Computed values

B4PAsSb2 in Amm2, at 1 GPa / PBEsol / B0: 130 GPa
PtNiCo2Hf4 in Pm, at 5 GPa / OFR2 / density of states within about 0.2 eV of the Fermi energy: 0.687 states/eV per atom
BaSrYFeO6 in F-43m / WC / net magnetization: 0.30 μ_B/atom
Sr3Bi2O4Te2 in R-3m / r2SCAN+D3(BJ) (remark: doubtful: it includes the strain energy of another functional's geometry) / formation enthalpy: -1.82 eV per atom
NbHfSrNaO6 in F-43m / HSE06@PBE / computed minimum direct band gap: 4.417 eV
Tl3AsTe3 in R3m / HSE06 / computed E_gap: 0.16 eV
Al4PtNiRh2 in Amm2, at 10 GPa / r2SCAN+SOC (remark: doubtful: the average over energy may be far from the value at the Fermi level itself, and can even change the other way) / density of states within about 0.2 eV of the Fermi energy: 0.346 states/eV per atom
gray Se, +3% shear strain between [11-20] and [0001] / rev-vdW-DF2 (remark: doubtful: it relaxed to a cell whose proportions differ from the given one's by over 8%) / photon energy at which the absorption coefficient reaches 10 μm⁻¹: 1.089 eV / reflectivity at 589 nm: 56.60 % / optical constant n at 589 nm: 5.955 / extinction coefficient at 589 nm: 2.552 / optical constant n at 193 nm: 1.368 / extinction coefficient at 193 nm: 1.264; vs lab value: unstrained Se (trigonal, P3121): refractive index 2.79 (single crystal, at 1060 nm, in the basal plane, 296 K)